DFT results

## BiScO3 (R3c), (10-10) surface
r²SCAN+rVV10 results
surface energy: 1.22 J/m²